Calculated properties

Formula & Case & Functional & Remark & E_slab+ads − E_slab − E_ads,free [eV] \\
\hline
CH₃F adsorbate on the clean (111) surface of iridium & coverage 0.98 per nm², intact & r2SCAN+rVV10 & this method missed its lab check & -0.34 \\